Computed values

At the RPBE level, the (001) face of Zn2Ba4O [P4/nmm, no. 129] shows an adsorption energy of N by RPBE of -0.24 eV.
At the RPBE level, the (001) surface of Eu4MgC3P2 [C2] shows an adsorption energy of N by RPBE of -0.25 eV.
According to RPBE, the (001) face of Zn2EuBa2 [I4/mmm, no. 139] has an adsorption energy of N by RPBE of -0.28 eV.
At the RPBE level, ThRu2Si2 [Fddd] (slab: large) (remark: −1.38 eV on another face) shows an adsorption energy of N by RPBE of -1.05 eV.
At the RPBE level, the (11-1) face of Co16B15 [Cm, no. 8] (slab: large) shows an adsorption energy of N by RPBE of -0.80 eV, an adsorption energy of O by RPBE of -1.15 eV and an adsorption energy of N less that of O by RPBE of 0.36 eV.
According to RPBE, the (001) face of SnBa6O2 [C2/m, no. 12] has an adsorption energy of N by RPBE of -0.29 eV.
According to RPBE, the (10-13) face of CoFe2 [P-3m1, no. 164] (slab: large) has an adsorption energy of N by RPBE of -0.84 eV.
At the RPBE level, the (11-21) surface of Fe2P-type Mn2P [P-62m] shows an adsorption energy of N by RPBE of -1.27 eV.
According to RPBE, the (11-1) face of SnRu2La2 [C2/c, no. 15] has an adsorption energy of N by RPBE of -0.76 eV.
At the RPBE level, the (10-12) face of HfY2N3 [P-3m1, no. 164] shows an adsorption energy of N by RPBE of 0.56 eV.
According to RPBE, the (0001) surface of CaOs2 [P63/mmc] (slab: large) has an adsorption energy of N by RPBE of -0.85 eV, an adsorption energy of O by RPBE of -1.12 eV and an adsorption energy of N less that of O by RPBE of 0.27 eV.
According to RPBE, the (010) surface of La2RuCu2 [Cmcm] has an adsorption energy of N by RPBE of -0.68 eV.